First-principles data

## Al2Pd3Zn intermetallic [No. 123], with the lattice vectors of Mg2Pd3Zn
HSE06 results
lowest Γ-point phonon frequency excluding acoustic modes (imaginary reported as negative): 66.35 cm^-1

## AsGa3N4 [R3m], on the lattice of InGa3N4
r2SCAN results
lowest Γ-point phonon frequency excluding acoustic modes (imaginary reported as negative): -67.97 cm^-1

## sodium palladium oxide Na2Pd3O4 [No. 71], uniaxially strained by +2% along [001], zero transverse strain
MACE-MPA-0 (machine-learned potential) results
lowest Γ-point phonon frequency excluding acoustic modes (imaginary reported as negative): 74.95 cm^-1

## MoNiCu [I4mm]
HSE06 results
lowest Γ-point phonon frequency excluding acoustic modes (imaginary reported as negative): 158.7 cm^-1

## CoPdSn4 [P4/mmm]
MACE-MPA-0 (machine-learned potential) results
lowest Γ-point phonon frequency excluding acoustic modes (imaginary reported as negative): 62.35 cm^-1

## Ag2HgGeS4 [No. 121]
PBEsol results
lowest Γ-point phonon frequency excluding acoustic modes (imaginary reported as negative): 25.26 cm^-1

## ScCoZn intermetallic [No. 74]
HSE06 results
lowest Γ-point phonon frequency excluding acoustic modes (imaginary reported as negative): -54.90 cm^-1

## o-hafnia [No. 29], under biaxial strain of -2% in the (001) plane
PBEsol results
lowest Γ-point phonon frequency excluding acoustic modes (imaginary reported as negative): 125.4 cm^-1
lattice thermal conductivity (κ_xx + κ_yy + κ_zz)/3 at 300 K: 13.98 W/mK
isotopically pure lattice thermal conductivity κ_pure at 300 K, averaged over x, y and z: 14.03 W/mK
measured: unstrained HfO2 (monoclinic, P21/c): thermal conductivity = 1.67 W/(m K) (311 K)